DFT results

Calculations on a freestanding (011)-oriented Hf0.5Zr0.5O2 thin film 8 cation layers thick, cut from the ferroelectric orthorhombic Pca2_1 phase (1:1 replacement of O with NH on both faces, 1 per face per 37 Å² cell, Hf and Zr occupying alternate planes, polar along c) with HSE06 on r2SCAN+rVV10 geometries (remark: this method missed its lab check; it may have no barrier to the lower form; sensitive to the arrangement of H; only metastable; the k-mesh can miss a band edge) yield an ionization energy from the bulk VBM at the positive polar surface of 6.22 eV and an E_vac − E_VBM(bulk) at the negative polar surface of 7.43 eV.
With HSE06 on r2SCAN+rVV10 geometries, we obtain for polar orthorhombic (Pca21) HfO2 with Nd on 6.25% of the cation sites and compensating vacancies on 1.56% of the O sites ((001) film at 0% biaxial strain, one quasi-random Hf30Nd2O63 cell, lowest unconstrained path found for polarization reversal in 32 formula units) (remark: not checked against measurements) an activation barrier for ferroelectric switching of 32.8 meV per formula unit.